Compound; Symmetry; Case; Theory; Remark; Formation energy [eV]
ordered MoS1.25Se0.75; P3m1; neutral Se vacancy (V_Se) (site 1 of 3), 36-atom host supercell, chemical potentials taken from the elemental phases; RPBE; doubtful: it includes the strain energy of another functional's geometry; 1.7
Cu2 I1 N2 Sc1; P-6m2; neutral N vacancy (V_N), 24-atom host supercell, chemical potentials taken from the elemental phases; DFT (LDA); doubtful: it includes the strain energy of another functional's geometry; -0.5
Co3Fe; Pm-3m; neutral Fe vacancy, 32-atom cell, Fe-rich; SevenNet-l3i5 (machine-learned potential); -; 1.9
HfZr4C2N3; Cm; neutral Zr vacancy (site 1 of 4), 30-atom cell, from the pure elements; PET-OMat-S (machine-learned potential); -; 5.1
ordered Zr0.25Ti1.75N; Amm2; neutral N vacancy (V_N) (site 1 of 3), 24-atom host supercell, chemical potentials taken from the elemental phases; DFT (LDA); doubtful: it includes the strain energy of another functional's geometry; 5.8
Pb1 S1 Se1 Sn1; R3m; neutral antisite Sn on the S sublattice (Sn_S), 28-atom host supercell, chemical potentials taken from the elemental phases; DFT-r2SCAN; doubtful: it includes the strain energy of another functional's geometry; 2.6
hexagonal GeSb4Te7; P-3m1; neutral Cu interstitial, 36-atom cell, from the pure elements; rev-vdW-DF2; doubtful; 1.1
Si5 Sn1; I-4m2; neutral antisite Si on the Sn sublattice (Si_Sn), Si-rich environment, 30 atoms per supercell; MS2; doubtful: it includes the strain energy of another functional's geometry; 0.1